Formula  Symmetry  measured  Theory  Result
Hf7CN6  R-3m  -  PET-OMat-S (machine-learned potential)  elastic stiffness c44 167.8 GPa; Poisson's ratio from the Hill-averaged bulk and shear moduli 0.259; longitudinal sound velocity vl (polycrystalline) 5.719 km s⁻¹; isotropic aggregate VS 3.262 km s⁻¹; Debye temperature from elastic wave velocities 474.2 K
In2SeS  P-6m2  -  PET-OMat-S+D3(BJ) (machine-learned potential)  elastic stiffness c44 10.36 GPa; Poisson's ratio from the Hill-averaged bulk and shear moduli 0.278
CoCu5  P-3m1  -  EAM (force field)  elastic stiffness c44 43.51 GPa; Poisson's ratio from the Hill-averaged bulk and shear moduli 0.330; longitudinal sound velocity vl (polycrystalline) 4.797 km s⁻¹; isotropic aggregate VS 2.414 km s⁻¹; Debye temperature from elastic wave velocities 354.9 K
tetragonal gamma-LiAlO2  -  LiAlO2 (phase not stated): Debye temperature 676 K (calorimetric, low-temperature heat capacity)  MACE-MPA-0 (machine-learned potential)  elastic stiffness c44 62.56 GPa; Poisson's ratio from the Hill-averaged bulk and shear moduli 0.254; longitudinal sound velocity vl (polycrystalline) 8.068 km s⁻¹; isotropic aggregate VS 4.634 km s⁻¹; Debye temperature from elastic wave velocities 690.4 K
Cd4HgTe5  P3m1  -  Stillinger-Weber (force field)  elastic stiffness c44 16.92 GPa; Poisson's ratio from the Hill-averaged bulk and shear moduli 0.308; longitudinal sound velocity vl (polycrystalline) 3.272 km s⁻¹; isotropic aggregate VS 1.723 km s⁻¹; Debye temperature from elastic wave velocities 177.2 K
KEuAu2As2  P-3m1  -  PET-OMat-S (machine-learned potential)  elastic stiffness c44 13.34 GPa
Hf2Zr2SnO10  R-3m  -  MACE-MPA-0 (machine-learned potential)  elastic stiffness c44 166.8 GPa; Poisson's ratio from the Hill-averaged bulk and shear moduli 0.328; longitudinal sound velocity vl (polycrystalline) 6.731 km s⁻¹; isotropic aggregate VS 3.407 km s⁻¹; Debye temperature from elastic wave velocities 508.9 K
CaMnZn  P4/nmm  -  PET-OMat-S (machine-learned potential)  elastic stiffness c44 23.62 GPa; Poisson's ratio from the Hill-averaged bulk and shear moduli 0.269; longitudinal sound velocity vl (polycrystalline) 3.781 km s⁻¹; isotropic aggregate VS 2.126 km s⁻¹; Debye temperature from elastic wave velocities 253.1 K
Mg2SnSiO6  R3  -  rigid-ion Morse (force field)  elastic stiffness c44 51.58 GPa
bcc Rb  -  C44 1.64 GPa (single crystal, 298 K), Poisson's ratio 0.29 (bcc)  LDA  elastic stiffness c44 3.49 GPa; Poisson's ratio from the Hill-averaged bulk and shear moduli 0.354
Pb2HfTiO6  Fm-3m  -  PBEsol  elastic stiffness c44 44.18 GPa
Ti3Hf3C4Si2  P3m1  -  SevenNet-l3i5 (machine-learned potential)  elastic stiffness c44 118.5 GPa; Poisson's ratio from the Hill-averaged bulk and shear moduli 0.256; longitudinal sound velocity vl (polycrystalline) 6.232 km s⁻¹; isotropic aggregate VS 3.571 km s⁻¹; Debye temperature from elastic wave velocities 496.7 K